Calculated properties

HSE run on CaLuRh2 (Cmmm) finished: D(E) averaged from about 0.4 eV below to about 0.4 eV above EF = 0.255 states/eV per atom
r²SCAN run on Sc2HfO2 (Immm), on the lattice of Sc2HfN2 (remark: without LO-TO splitting) finished: top zone-centre optical mode = 430 cm^-1
r2SCAN+SOC run on AgCu2InSe4 (I-42m), on the lattice of AgCd2InSe4 finished: D(E) averaged from about 0.2 eV below to about 0.2 eV above EF = 0.903 states/eV per atom
PET-OMat-S (machine-learned potential) run on NbCu5 (F-43m), under 6 GPa pressure finished: lowest optical phonon frequency at Γ (imaginary shown as negative) = 70.43 cm^-1